First-principles data

Calculations on MoCl4* + Zn* → MoCl3* + ZnCl* on Mo(110) predosed to 14.3 Zn per nm² (surface cell area 1.12 nm²) with harmonic transition-state theory on r2SCAN+rVV10//rev-vdW-DF2 (remark: the same calculation in rev-vdW-DF2 missed its lab check on clean surfaces' barriers; may be too fast, as any rise to the separated fragments isn't counted) yield a log10 of the forward rate constant in s⁻¹ (200 °C, per site at unit coverages) of 4.9, a log10 of the forward rate constant in s⁻¹ (300 °C, per site at unit coverages) of 6.3 and a log10 of the forward rate constant in s⁻¹ (400 °C, per site at unit coverages) of 7.4.

With harmonic transition-state theory on rev-vdW-DF2, we obtain for the reaction CH3CH2CH2CH3* → CH3CH2CH2CH2* + H* on Ru(10-15) (remark: this method missed its lab check on barriers) a log10 of the forward rate constant in s⁻¹ (200 °C) of 8.9, a log10 of the forward rate constant in s⁻¹ (300 °C) of 9.4, a log10 of the forward rate constant in s⁻¹ (400 °C) of 9.9, a log10 of the backward rate constant in s⁻¹ (300 °C, per site at unit coverages) of 5.8 and a log10 of the reaction probability per collision from the gas (300 °C) of -0.2.

Calculations on the WBr2* + H* → WBr* + HBr* step on the (110) surface of W with harmonic transition-state theory on optB88-vdW//rev-vdW-DF2 (remark: the same calculation in rev-vdW-DF2 missed its lab check on barriers; probably too high; only an estimate, as no saddle converged) yield a log10 of the forward rate constant in s⁻¹ (200 °C, per site at unit coverages) of -17.2, a log10 of the forward rate constant in s⁻¹ (300 °C, per site at unit coverages) of -11.5, a log10 of the forward rate constant in s⁻¹ (400 °C, per site at unit coverages) of -7.5 and a log10 of the backward rate constant in s⁻¹ (300 °C, per site at unit coverages) of 9.0.

Calculations on SiH3OC(CH3)(CHC(CH3)(O))* → acac* + SiH3* on Ni(111) (acac: acetylacetonate) with harmonic transition-state theory on rev-vdW-DF2 (remark: this method missed its lab check on barriers; a lower, chelated state may have been missed; the path may rise further; it probably has a faster way to split; only an estimate, as no saddle converged) yield a log10 of the forward rate constant in s⁻¹ (200 °C) of 10.1, a log10 of the forward rate constant in s⁻¹ (300 °C) of 10.4 and a log10 of the forward rate constant in s⁻¹ (400 °C) of 10.6.

With harmonic transition-state theory on r2SCAN+rVV10//rev-vdW-DF2, we obtain for dissociation of adsorbed SiF2I into SiFI* and F* on Si-terminated NbSi2(10-12) (remark: the same calculation in rev-vdW-DF2 missed its lab check on barriers) a log10 of the forward rate constant in s⁻¹ (200 °C) of 5.8, a log10 of the forward rate constant in s⁻¹ (300 °C) of 7.0, a log10 of the forward rate constant in s⁻¹ (400 °C) of 7.9 and a log10 of the backward rate constant in s⁻¹ (300 °C, per site at unit coverages) of 9.5.

Calculations on the dissociation of C2H5* into CH3CH* and H* on N-terminated ε-TaN(10-11) with harmonic transition-state theory on optB88-vdW//rev-vdW-DF2 (remark: the same calculation in rev-vdW-DF2 missed its lab check on barriers) yield a log10 of the forward rate constant in s⁻¹ (200 °C) of 6.3, a log10 of the forward rate constant in s⁻¹ (300 °C) of 7.5, a log10 of the forward rate constant in s⁻¹ (400 °C) of 8.4 and a log10 of the backward rate constant in s⁻¹ (300 °C, per site at unit coverages) of 1.9.

Calculations on the reaction cyclo[CH(O)CHCHCHCH]* → (Cp)* + O* on Ir(111) with harmonic transition-state theory on rev-vdW-DF2 (remark: this method missed its lab check on barriers) yield a log10 of the forward rate constant in s⁻¹ (200 °C) of 2.5, a log10 of the forward rate constant in s⁻¹ (300 °C) of 4.4, a log10 of the forward rate constant in s⁻¹ (400 °C) of 5.7 and a log10 of the backward rate constant in s⁻¹ (300 °C, per site at unit coverages) of 0.0.

Calculations on dissociation of adsorbed AlH(CH3)Br into AlH(CH3)* and Br* on Al-terminated Al3Ti(110) with harmonic transition-state theory on rev-vdW-DF2 (remark: this method missed its lab check on barriers) yield a log10 of the forward rate constant in s⁻¹ (200 °C) of 11.4, a log10 of the forward rate constant in s⁻¹ (300 °C) of 11.6, a log10 of the forward rate constant in s⁻¹ (400 °C) of 11.7, a log10 of the backward rate constant in s⁻¹ (300 °C, per site at unit coverages) of 12.6 and a log10 of the reaction probability per collision from the gas (300 °C) of 0.0.

With harmonic transition-state theory on r2SCAN+rVV10//rev-vdW-DF2, we obtain for COH* → OH* + C* on the Si-terminated C49-TiSi2(021) surface (a < c < b) (remark: the same calculation in rev-vdW-DF2 missed its lab check on barriers) a log10 of the forward rate constant in s⁻¹ (200 °C) of 9.5, a log10 of the forward rate constant in s⁻¹ (300 °C) of 9.9, a log10 of the forward rate constant in s⁻¹ (400 °C) of 10.3 and a log10 of the backward rate constant in s⁻¹ (300 °C, per site at unit coverages) of -8.2.

Calculations on the reaction Rh(EtCp)(chd)* → Rh(EtCp)* + chd* on Rh(111) (chd: 1,3-cyclohexadiene) with harmonic transition-state theory on optB88-vdW//rev-vdW-DF2 (remark: the same calculation in rev-vdW-DF2 missed its lab check on barriers; a much lower path may exist; DFT didn't follow the whole path) yield a log10 of the forward rate constant in s⁻¹ (200 °C) of -7.5, a log10 of the forward rate constant in s⁻¹ (300 °C) of -3.9, a log10 of the forward rate constant in s⁻¹ (400 °C) of -1.4, a log10 of the backward rate constant in s⁻¹ (300 °C, per site at unit coverages) of -22.1 and a log10 of the reaction probability per collision from the gas (300 °C) of -8.3.

With harmonic transition-state theory on r2SCAN+rVV10//rev-vdW-DF2, we obtain for the reaction CH2* → CH* + H* on Si-terminated ZrSi2(021) (axes c < a < b) (remark: the same calculation in rev-vdW-DF2 missed its lab check on barriers) a log10 of the forward rate constant in s⁻¹ (200 °C) of 4.7, a log10 of the forward rate constant in s⁻¹ (300 °C) of 6.1, a log10 of the forward rate constant in s⁻¹ (400 °C) of 7.1 and a log10 of the backward rate constant in s⁻¹ (300 °C, per site at unit coverages) of 1.6.

With harmonic transition-state theory on rev-vdW-DF2, we obtain for the elementary step Al(CH3)ClF* + * → AlClF* + CH3* on Al-terminated Al3Ta(110) (remark: this method missed its lab check on barriers) a log10 of the forward rate constant in s⁻¹ (200 °C) of 3.0, a log10 of the forward rate constant in s⁻¹ (300 °C) of 4.6, a log10 of the forward rate constant in s⁻¹ (400 °C) of 5.7, a log10 of the backward rate constant in s⁻¹ (300 °C, per site at unit coverages) of 10.3 and a log10 of the reaction probability per collision from the gas (300 °C) of 0.0.

With harmonic transition-state theory on rev-vdW-DF2, we obtain for dissociation of adsorbed CH3CHCH2 into CH3CHCH* and H* on Si-terminated CoSi2(111) (remark: this method missed its lab check on barriers; the saddle has no imaginary mode on a rigid slab) a log10 of the forward rate constant in s⁻¹ (200 °C) of 6.2, a log10 of the forward rate constant in s⁻¹ (300 °C) of 7.3, a log10 of the forward rate constant in s⁻¹ (400 °C) of 8.0, a log10 of the backward rate constant in s⁻¹ (300 °C, per site at unit coverages) of 3.5 and a log10 of the reaction probability per collision from the gas (300 °C) of -5.1.

Calculations on SiCl3CH2CHCH2(ads) → SiCl2CH2CHCH2(ads) + Cl(ads) on CoSi(100) with mixed Co/Si termination with harmonic transition-state theory on optB88-vdW//rev-vdW-DF2 (remark: the same calculation in rev-vdW-DF2 missed its lab check on barriers; an adsorbed state has a lower form, perhaps behind a barrier; DFT didn't follow the whole path) yield a log10 of the forward rate constant in s⁻¹ (200 °C) of 8.9, a log10 of the forward rate constant in s⁻¹ (300 °C) of 9.4 and a log10 of the forward rate constant in s⁻¹ (400 °C) of 9.8.

Calculations on the reaction MoH(NH3)Cp2* → MoHCp2* + NH3* on Mo/N-terminated β-Mo2N(001) with harmonic transition-state theory on r2SCAN+rVV10//rev-vdW-DF2 (remark: the same calculation in rev-vdW-DF2 missed its lab check on barriers) yield a log10 of the forward rate constant in s⁻¹ (200 °C) of 7.7, a log10 of the forward rate constant in s⁻¹ (300 °C) of 8.8 and a log10 of the forward rate constant in s⁻¹ (400 °C) of 9.5.

Calculations on dissociation of adsorbed CH3F into CH3* and F* on Si-terminated NiSi2(111) with harmonic transition-state theory on optB88-vdW//rev-vdW-DF2 (remark: the same calculation in rev-vdW-DF2 missed its lab check on barriers; a structure isn't fully relaxed) yield a log10 of the forward rate constant in s⁻¹ (200 °C) of 6.2, a log10 of the forward rate constant in s⁻¹ (300 °C) of 7.3, a log10 of the forward rate constant in s⁻¹ (400 °C) of 8.0, a log10 of the backward rate constant in s⁻¹ (300 °C, per site at unit coverages) of -15.1 and a log10 of the reaction probability per collision from the gas (300 °C) of -4.9.

With harmonic transition-state theory on RPBE//rev-vdW-DF2, we obtain for the reaction CH2CCHCCH* → CHCCHCCH* + H* on Al/Co-terminated CoAl(110) a log10 of the forward rate constant in s⁻¹ (200 °C) of 8.0, a log10 of the forward rate constant in s⁻¹ (300 °C) of 8.9, a log10 of the forward rate constant in s⁻¹ (400 °C) of 9.5, a log10 of the backward rate constant in s⁻¹ (300 °C, per site at unit coverages) of 5.4 and a log10 of the reaction probability per collision from the gas (300 °C) of 0.0.

Calculations on the reaction CNH2* → NH2* + C* on Ni/Si-terminated NiSi(111) with harmonic transition-state theory on optB88-vdW//rev-vdW-DF2 (remark: the same calculation in rev-vdW-DF2 missed its lab check on barriers) yield a log10 of the forward rate constant in s⁻¹ (200 °C) of 6.1, a log10 of the forward rate constant in s⁻¹ (300 °C) of 7.5 and a log10 of the forward rate constant in s⁻¹ (400 °C) of 8.5.

Calculations on CH3NCH(ads) → CH3N(ads) + CH(ads) on Co(0001) with harmonic transition-state theory on r2SCAN+rVV10//rev-vdW-DF2 (remark: the same calculation in rev-vdW-DF2 missed its lab check on barriers; the barrier may be too low, as DFT didn't follow the whole path) yield a log10 of the forward rate constant in s⁻¹ (200 °C) of 2.3, a log10 of the forward rate constant in s⁻¹ (300 °C) of 4.2, a log10 of the forward rate constant in s⁻¹ (400 °C) of 5.6 and a log10 of the backward rate constant in s⁻¹ (300 °C, per site at unit coverages) of 3.5.

With harmonic transition-state theory on r2SCAN+rVV10//rev-vdW-DF2, we obtain for the elementary step AlH3(N(CH3)3)* → AlH2(N(CH3)3)* + H* over the Al-terminated RuAl(100) slab (remark: the same calculation in rev-vdW-DF2 missed its lab check on barriers) a log10 of the forward rate constant in s⁻¹ (200 °C) of 3.2, a log10 of the forward rate constant in s⁻¹ (300 °C) of 5.0, a log10 of the forward rate constant in s⁻¹ (400 °C) of 6.2, a log10 of the backward rate constant in s⁻¹ (300 °C, per site at unit coverages) of 11.2 and a log10 of the reaction probability per collision from the gas (300 °C) of 0.0.

Calculations on the reaction AlH(CH3)2* → AlH(CH3)* + CH3* on Al/Ni-terminated NiAl(110) precovered with 8.5 CO per nm² (surface cell area 0.94 nm²) with harmonic transition-state theory on r2SCAN+rVV10//rev-vdW-DF2 (remark: the same calculation in rev-vdW-DF2 missed its lab check on clean surfaces' barriers) yield a log10 of the forward rate constant in s⁻¹ (200 °C) of 6.6, a log10 of the forward rate constant in s⁻¹ (300 °C) of 7.7 and a log10 of the forward rate constant in s⁻¹ (400 °C) of 8.4.

Calculations on SiCl3 transfer from adsorbed cyclo[C(CH2CH3)(SiCl3)CHCHCHCH] to the Si-terminated IrSi(011) surface (axes b < a < c) to leave adsorbed EtCp with harmonic transition-state theory on RPBE//rev-vdW-DF2 (remark: only an estimate, as no saddle converged) yield a log10 of the forward rate constant in s⁻¹ (200 °C) of -0.6, a log10 of the forward rate constant in s⁻¹ (300 °C) of 2.1, a log10 of the forward rate constant in s⁻¹ (400 °C) of 4.1, a log10 of the backward rate constant in s⁻¹ (300 °C, per site at unit coverages) of -7.2 and a log10 of the reaction probability per collision from the gas (300 °C) of -17.3.

Calculations on the reaction CHCC* → CH* + C2* on Mo/Si-terminated tetragonal MoSi2(110) with harmonic transition-state theory on RPBE//rev-vdW-DF2 (remark: the saddle has no imaginary mode on a rigid slab; a much lower path may exist) yield a log10 of the forward rate constant in s⁻¹ (200 °C) of -1.6, a log10 of the forward rate constant in s⁻¹ (300 °C) of 0.8, a log10 of the forward rate constant in s⁻¹ (400 °C) of 2.5 and a log10 of the backward rate constant in s⁻¹ (300 °C, per site at unit coverages) of -6.5.

Calculations on dissociation of adsorbed CH3NH into CH3N* and H* on Si-terminated Mo5Si3(110) with harmonic transition-state theory on RPBE//rev-vdW-DF2 yield a log10 of the forward rate constant in s⁻¹ (200 °C) of -0.1, a log10 of the forward rate constant in s⁻¹ (300 °C) of 2.2, a log10 of the forward rate constant in s⁻¹ (400 °C) of 3.9 and a log10 of the backward rate constant in s⁻¹ (300 °C, per site at unit coverages) of -0.5.

Calculations on the reaction of adsorbed HI with adsorbed Cl to form adsorbed HCl and adsorbed I on copper (111) with harmonic transition-state theory on RPBE//rev-vdW-DF2 (remark: no saddle, as the path falls straight to the products) yield a log10 of the forward rate constant in s⁻¹ (200 °C, per site at unit coverages) of 12.3, a log10 of the forward rate constant in s⁻¹ (300 °C, per site at unit coverages) of 12.1, a log10 of the forward rate constant in s⁻¹ (400 °C, per site at unit coverages) of 12.0 and a log10 of the backward rate constant in s⁻¹ (300 °C, per site at unit coverages) of 5.6.

Calculations on the reaction C2* → 2 C* on Si-terminated TiSi(210) (axes b < c < a) with harmonic transition-state theory on optB88-vdW//rev-vdW-DF2 (remark: the same calculation in rev-vdW-DF2 missed its lab check on barriers; the surface itself rearranges; only an estimate, as no saddle converged) yield a log10 of the forward rate constant in s⁻¹ (200 °C) of -1.2, a log10 of the forward rate constant in s⁻¹ (300 °C) of 1.3, a log10 of the forward rate constant in s⁻¹ (400 °C) of 3.1 and a log10 of the backward rate constant in s⁻¹ (300 °C, per site at unit coverages) of 7.1.

With harmonic transition-state theory on optB88-vdW//rev-vdW-DF2, we obtain for the elementary step WCl5(ads) + H(ads) → WCl4(ads) + HCl(ads) on tetragonal WSi2(112) with Si termination (remark: the same calculation in rev-vdW-DF2 missed its lab check on barriers; close to its periodic image, so may depend on the cell's size; only an estimate, as no saddle converged; a reactant or product has no intact minimum) a log10 of the forward rate constant in s⁻¹ (200 °C, per site at unit coverages) of -8.1, a log10 of the forward rate constant in s⁻¹ (300 °C, per site at unit coverages) of -4.3 and a log10 of the forward rate constant in s⁻¹ (400 °C, per site at unit coverages) of -1.6.

Calculations on breakdown of CHNH already adsorbed on Si/Ti-terminated Ti5Si3(0001) into CH* and NH* with harmonic transition-state theory on RPBE//rev-vdW-DF2 (remark: its magnetic state may differ from rev-vdW-DF2's; the program warned about an electronic state) yield a log10 of the forward rate constant in s⁻¹ (200 °C) of 3.4, a log10 of the forward rate constant in s⁻¹ (300 °C) of 5.2 and a log10 of the forward rate constant in s⁻¹ (400 °C) of 6.4.

Calculations on the reaction Ti(NH)F* + H* → Ti(NH)* + HF* on N/Ti-terminated TiN(100) with harmonic transition-state theory on RPBE//rev-vdW-DF2 (remark: freeing the products takes more than this barrier; a reactant or product has no intact minimum) yield a log10 of the forward rate constant in s⁻¹ (200 °C, per site at unit coverages) of -10.5, a log10 of the forward rate constant in s⁻¹ (300 °C, per site at unit coverages) of -6.3 and a log10 of the forward rate constant in s⁻¹ (400 °C, per site at unit coverages) of -3.4.

Calculations on the reaction Al(N(CH3)2)(acac)* → Al(acac)* + N(CH3)2* on Al-terminated θ-CuAl2(001) (acac: acetylacetonate) with harmonic transition-state theory on rev-vdW-DF2 (remark: this method missed its lab check on barriers) yield a log10 of the forward rate constant in s⁻¹ (200 °C) of 1.9, a log10 of the forward rate constant in s⁻¹ (300 °C) of 3.9 and a log10 of the forward rate constant in s⁻¹ (400 °C) of 5.3.